First-principles data

HSE06 gives Y on Hf's site in a stack of monoclinic HfO2(010) between Mo(110) electrodes (2.6 Å from the terminating plane of the electrode at interface 1, local bonding 1 Mo + 5 O, density per area 9.4×10¹³ cm⁻²) (remark: one site in one model; only its sign was checked against measurements) a shift in electron barrier height (positive if the EWF increases) of 0.10 eV.

r2SCAN predicts that Mg on Hf's site in a stack of monoclinic HfO2(010) between TiN(001) electrodes with 7.5 more O per nm² (3.1 Å from the electrode's outer plane at interface 1, in the monoclinic HfO2, at a site bonded to 7 O, 9.4×10¹³ per cm²) (remark: one site in one model; includes a wider rearrangement of the stack; only its sign was checked against measurements) has a shift in electron barrier height (positive if the EWF increases) of 0.31 eV.